Computed values

Crystal	Space group	System	Theory	Remark	Result
gas-phase reaction Pt(MeCp)(CH3)3 → Pt(MeCp)(CH3)2 + CH3	-	-	RPBE//PBE0-D3(BJ)	not checked against measurements	ΔHr(T = 298 K) 172.2 kJ/mol
cleavage of surface-bound SiCl into adsorbed Cl and Si atoms on the Ni/Si-terminated (111) facet of NiSi	-	-	RPBE//rev-vdW-DF2	-	transition-state energy relative to the adsorbed reactant 0.76 eV
4H-SiC	P63mc	Mg-for-Si substitution, 4H polytype, quasi-cubic (k) Si site, charge -2, no free-carrier scattering, 1e20 defects/cm³, averaged over directions	HSE06 (partly with r²SCAN force constants) + T-matrix and Boltzmann transport	the same calculation in r2SCAN missed its lab check on dopants that give free carriers; the defect's scattering is probably a little low	decrease in the lattice contribution to the thermal conductivity at 300 K 32 %; Δ(1/κ) at 300 K 1.0 m K/kW
body-centred cubic Mo(110) / Si / body-centred cubic Mo(110) stack with Si at 3.6 × 10¹⁴ cm⁻²	-	listed from the bottom up, close-packed rows parallel	RPBE	the same calculation in r2SCAN missed its lab check; an idealized interface; the parted faces rebuild	W_sep (weakest cleavage plane) 4.71 J/m^2
gas-phase dissociative ionization e⁻ + B(OiPr)2 → B(OiPr)⁺ + OiPr + 2 e⁻	-	-	B2GP-PLYP-D3(BJ)//ωB97X-D3(BJ)	not checked against measurements	thermochemical reaction threshold ΔE(0 K) 12.17 eV
N-for-O substitution in amorphous Ga-Zn oxide with 2 Ga to every 1 Zn	-	at an O site originally bonded to Ga at 1.84 Å, Ga at 1.86 Å, Ga at 1.87 Å	HSE06 (relaxed in HSE06)	a learned potential made the glass; not checked against measurements, and a related check on crystals missed; one site in one model	correlation energy U -0.19 eV
SrNi2As2	I4/mmm	r2SCAN structure	LAK + Boltzmann transport with a constant relaxation time	the same calculation in r2SCAN missed its lab check on Hall coefficients for a constant mean free path; so anisotropic that a polycrystal's value can lie far from the mean	ordinary Hall effect (OHE) coefficient in a weak a-axis magnetic field at 295 K (negative for electrons) 1.21 ×10⁻¹⁰ m³/C; low-field ordinary Hall coefficient RH at 295 K for B ∥ c -1.31 ×10⁻¹⁰ m³/C; direction-averaged ordinary low-field Hall coefficient RH at 295 K (negative for electrons) 0.372 ×10⁻¹⁰ m³/C
bare (111)-oriented copper surface	-	ordered monolayer of the phosphonic acid C8H19O3P (R-PO(OH)2 → RPO3* + H2, R = octyl), 4.55 molecules per nm², 1 per cell	r²SCAN+rVV10 on rev-vdW-DF2 geometries	not checked against measurements	grafting energy per molecule from the vapour onto the ungrafted surface (favourable when negative) -1.53 eV; bare-surface work function Φ0 4.96 eV
polar orthorhombic (Pca21) Hf0.5Zr0.5O2 with La on 6.25% of the cation sites, Si on 3.12% of the cation sites and compensating vacancies on 1.56% of the O sites	-	stress-free, one quasi-random Zr15Hf14La2SiO63 cell	r²SCAN	not checked against measurements	average high-frequency dielectric constant ε∞ 4.76
gas-phase dissociative ionization e⁻ + SnCl3(OPh) → SnCl2(OPh)⁺ (rearranged) + Cl + 2 e⁻	-	-	B2GP-PLYP-D3(BJ)//ωB97X-D3(BJ)	not checked against measurements	thermochemical reaction threshold ΔE(0 K) 10.80 eV
non-crystalline InGaZnO4	-	O atom (bonded to 1 In, 1 Ga and 1 Zn; 2.98 Å from the defect) at an O vacancy (charge 0; the missing O was bonded to 2 In and 1 Zn; nearest metals Zn at 1.7 Å, In at 1.8 Å, In at 2.2 Å, Zn at 2.7 Å and Zn at 3.1 Å)	LAK on r²SCAN geometries	such values missed their lab check; a learned potential made the glass	oxygen-17 quadrupolar coupling C_Q 5.30 MHz
reaction N2* → 2 N* on Si-terminated ZrSi2(021) (axes c < a < b)	-	-	harmonic transition-state theory on RPBE//rev-vdW-DF2	-	log10 of the forward rate coefficient in s⁻¹ at 200 °C -2.9; log10 of the forward rate coefficient in s⁻¹ at 300 °C -0.4; log10 of the forward rate coefficient in s⁻¹ at 400 °C 1.4; log10 of the reverse rate coefficient in s⁻¹ per surface site at 300 °C, for unit coverages of the reacting species -12.4; log10 γ at 300 °C, γ = reaction probability per gas-surface collision -16.3